Simulation summary

MgCd2Zn3O6 (space group P3m1), Cu substituting for Zn (site 2 of 3), 1 in 9 by DFT (PBE) → substitution energy 2.46 eV